Calculated properties

PBEsol predicts that the Ti adatom on Si-terminated C49 TiSi2(110) (top atoms shifted to the lowest form found in the cut's own cell) (remark: the same calculation in r2SCAN missed its lab check on pure metals' adatoms; its lowest form is Si vacancy plus Ti on Si's site plus 2 × Si adatom; a lower path may exist; a lower form of the defect may exist; may not be converged with the cell's size; may include the magnetism of the slab's underside; uses lower magnetic states in which it wasn't relaxed; this form of the face wouldn't be stable in equilibrium) has a migration energy along [001] of 1.12 eV, an activation energy for diffusion along [001] (formation + migration), stoichiometric crystal at 300 °C of 2.27 eV, a ΔE_mig (∥ [001], relative to lowest metastable state on path) of 1.01 eV, an energy difference ΔE (saddle point minus unreconstructed defect) for the [001] migration path of 0.73 eV, a migration energy barrier transverse to [001] of 2.45 eV and an E_f + Em, diffusion ⊥ [001], stoichiometric, 300 °C of 3.60 eV.